With HSE06, we obtain for Co$_{2}$AuCuSn$_{4}$ [P$\bar{3}$m1, #164] a calculated band-gap energy of 0.00 eV.

Calculations on Fe7RhNi2 [P3m1] with r²SCAN yield a calculated band-gap energy of 0.00 eV.

Calculations on KIn$_{3}$P$_{2}$Te$_{2}$ [P$\bar{4}$m2, #115] with CAM-B3LYP yield a calculated band-gap energy of 3.68 eV.

With r²SCAN, we obtain for W$_{3}$Mo$_{4}$ [Fmm2, #42] (at p = 4 GPa) a calculated band-gap energy of 0.00 eV.

Calculations on LuInSn$_{2}$ [P4/nmm, #129] ([110]–[001] shear strain: +4.5%) with HSE06 yield a calculated band-gap energy of 0.00 eV.

Calculations on RuIrO4 [Pmn21] (-1.2% biaxial strain in the (001) plane) with LDA yield a calculated band-gap energy of 0.00 eV.

Calculations on LiZnCdGaSe$_{4}$ [I$\bar{4}$, #82] ((110)-plane biaxial strain: +2.25%) with mTASK yield a calculated band-gap energy of 2.98 eV.

Calculations on calcium hydride fluoride [F$\bar{4}$3m, #216] with DSH yield a calculated band-gap energy of 8.11 eV.

With DSH, we obtain for AuPF$_{6}$ [Fm$\bar{3}$m, #225] a calculated band-gap energy of 7.00 eV.

Experiment gives CaO (Fm-3m) a band gap of 6.9 eV (direct, optical). Calculations on rock-salt quicklime with HSE06 yield a calculated band-gap energy of 5.31 eV.

Calculations on CsFeI$_{3}$ [P6$_{3}$/mmc, #194] (ferromagnetic (0001) planes stacked antiferromagnetically) with HSE06 yield a calculated band-gap energy of 3.30 eV.

Calculations on Pd$_{2}$S [P6$_{3}$/mmc, #194] with HSE06 yield a calculated band-gap energy of 0.00 eV.